DFT results

With hybrid DFT (HSE06), we obtain for a Ge atom (bonded to 1 O at 1.80 Å and 3 Ge at 2.42 to 2.44 Å; 1.7 Å into the Ge from the interface) in a stack of GeO2 on Ge(001) (remark: one small model of the interface) an intrinsic-atomic-orbital (IAO) charge of Ge (ground state) of 0.39 e.